the splitting of CH₃* into CH₂* and H* on the (110) face of molybdenum already carrying 7.1 CH₃ per square nanometer (1.12 nm² surface supercell) was studied in rev-vdW-DF2 (remark: this method missed its lab check on clean surfaces' barriers; the layer rearranges into a higher form than its reference, and a lower one may exist), where its reverse activation barrier from the separately adsorbed products equals 0.95 eV.
Within r2SCAN+rVV10//rev-vdW-DF2, the reaction CNH* → NH* + C* on Rh(111) precovered with 4.0 C per nm² (1.01 nm² cell) (remark: the same calculation in rev-vdW-DF2 missed its lab check on clean surfaces' barriers; the layer rearranges into a higher form than its reference, and a lower one may exist; the barrier may be too high, as the path starts above the reactants' lowest state; the slab's lower magnetic state isn't used) is found to have a reverse activation barrier from the separately adsorbed products of 1.66 eV.
the formation of 2 O* from surface-bound O₂ on the (0001) facet of Ru with 1.3 Cp rings per nm² already adsorbed (1.59 nm² surface supercell) was studied in rev-vdW-DF2 (remark: this method missed its lab check on clean surfaces' barriers), where its reverse activation barrier from the separately adsorbed products equals 3.71 eV.